Computed values

- Ba2RhNi [R3m]: DFT (PBEsol) density of states within about 0.4 eV of the Fermi energy 0.889 states/eV per atom, DOS spin polarization near EF 2.22 %, maximum site-projected spin moment 0.052 Bohr magnetons
- ScHf2Cu9 [C2/m], palladium substituting for copper (PdCu) (site 3 of 3), site fraction 1/27: DFT (PBEsol) density of states within about 0.4 eV of the Fermi energy 0.795 states/eV per atom
- HfTaV2S8 [P2/m]: rev-vdW-DF2 density of states within about 0.4 eV of the Fermi energy 0.548 states/eV per atom, DOS spin polarization near EF 43.92 %, maximum site-projected spin moment 1.041 Bohr magnetons
- hexagonal WC [P-6m2], Mn substituting for W, 1 in 18: DFT (PBEsol) density of states within about 0.4 eV of the Fermi energy 0.158 states/eV per atom
- Ba2AlTe4 [P21/m], neutral aluminum monovacancy (VAl), 28-atom supercell: HSE06 hybrid DFT (remark: doubtful) density of states within about 0.4 eV of the Fermi energy 0.524 states/eV per atom
- MgMnIn4Se8 [R3m]: optB88-vdW (remark: not the ground state) density of states within about 0.4 eV of the Fermi energy 0.142 states/eV per atom, DOS spin polarization near EF 68.40 %, maximum site-projected spin moment 4.212 Bohr magnetons
- Ir3Zn [I4/mmm], gallium substituting for zinc (GaZn), site fraction 1/8: DFT (PBEsol) density of states within about 0.4 eV of the Fermi energy 0.595 states/eV per atom
- Ti4NbCN4 [R-3m], neutral Ti vacancy (next to 3 C and 3 N), 40-atom cell: HSEsol density of states within about 0.4 eV of the Fermi energy 0.260 states/eV per atom
- A15 Mo3Si, hafnium substituting for molybdenum (HfMo), dopant: Hf, 16.7%: r2SCAN meta-GGA density of states within about 0.4 eV of the Fermi energy 0.439 states/eV per atom
- Mn7As3P [Amm2]: r2SCAN meta-GGA density of states within about 0.4 eV of the Fermi energy 0.526 states/eV per atom, DOS spin polarization near EF -11.12 %, maximum site-projected spin moment 4.050 Bohr magnetons, Mn7P4–Mn7As4 mixing energy (P-6m2 endmembers as reference) 23.65 meV/atom
- AgCu2Al4 [R-3m], Hg substituting for Al (next to 12 Al), 1 in 16: DFT-LDA density of states within about 0.4 eV of the Fermi energy 0.277 states/eV per atom
- Hf2V3Fe [R-3m]: LAK density of states within about 0.4 eV of the Fermi energy 1.014 states/eV per atom